formula	case	method	remark	solute binding energy at the most stable site relative to a substitutional site in bulk Cu, negative if bound [eV]
ruthenium impurity at the CSL Σ3 (112)[1-10] symmetric tilt boundary in face-centred cubic copper	0.63 nm² per solute atom	r²SCAN	this method missed its lab check	-0.08